Formula  Theory  Remark  Thermochemical threshold energy at 0 K [eV]
gas-phase dissociative electron attachment e⁻ + PMe → P⁻ + CH3  r²SCAN-D4//ωB97X-D3(BJ)  not checked against measurements  1.91
gas-phase ion-pair formation e⁻ + WCl5(PMe3) → WCl4(PMe3)⁺ + Cl⁻ + e⁻  PBE0-D3(BJ)//ωB97X-D3(BJ)  not checked against measurements  6.47